First-principles data

We ran r²SCAN+rVV10 with HSE06 band edges on LiZnN(110) on top of rhombohedral Ga2O3(01-12) and found that its valence band offset of LiZnN with respect to Ga2O3 is 2.27 eV and its conduction band offset of LiZnN with respect to Ga2O3 is -0.466 eV.

When MoSe2(0001) on top of SrGd2O4(100) is calculated with r²SCAN+rVV10 with HSE06 band edges (remark: 4f levels left out), the valence band offset of MoSe2 with respect to SrGd2O4 is -0.0926 eV and the conduction band offset of MoSe2 with respect to SrGd2O4 is -3.78 eV.

When Cu3VS4(110) on top of AlSb(110) is calculated with r²SCAN+rVV10 with HSE06 band edges, the valence band offset of Cu3VS4 with respect to AlSb is -0.837 eV and the conduction band offset of Cu3VS4 with respect to AlSb is -0.389 eV.

When TaON(111) on top of Si(100) is calculated with r²SCAN+rVV10 with HSE06 band edges, the valence band offset of TaON with respect to Si is -2.22 eV and the conduction band offset of TaON with respect to Si is -0.254 eV.